First-principles data

[r²SCAN] Li2CeF6 (space group P-31m): density = 4.15 g/cm³, energy above competing phases = 3 meV/atom, cohesive energy = 5.01 eV/atom
[r²SCAN+rVV10] Hf3Nb6Se (space group Cmcm): calculated band gap = 0.00 eV
[r²SCAN] Ce3Si2B12 (space group Cmmm): density = 5.03 g/cm³, energy above competing phases = 10 meV/atom, cohesive energy = 6.21 eV/atom, states at Fermi level = 0.35 per eV per atom
[r²SCAN] CsRbMgPb (space group P4/nmm): formation energy = -0.18 eV/atom